Simulation summary

(101)-oriented alpha-cristobalite SiO2 with 4.9 Q3 Si-OH surface sites per nm², gain peak (mostly the O-H stretch of hydrogen-bonded OH bonded to Si; the lower in wavenumber of 2 such) in the infrared difference spectrum (after less before, reacting groups only, field normal to the surface, 20 cm-1 line width) of the step O-H* + SiMe3(OMe) → O-SiMe2(OMe)* + CH4, 1.6 nm² surface cell / r²SCAN+rVV10 (remark: such values missed their lab check in r2SCAN+rVV10; the product may have lower forms) / harmonic wavenumber 3427 cm-1